At the HSE06 ΔSCF on r²SCAN+rVV10 geometries level, a C atom (in a molecule with no bond to the surface; bonded to 2 H, C and Ga; one of 3 alike) of intact adsorbed GaEt3 on OH-terminated amorphous SiO2 (4.1 OH nm⁻²) (adsorbed at an areal density of 0.69/nm²) (remark: its lab check passed, but had no case like this; one small patch, and a learned potential made the glass; the surface is metastable, as it has a lower form) shows a C 1s BE (vs. E_vac of the adsorbate-free surface, one-point calibration to experiment) of 288.21 eV.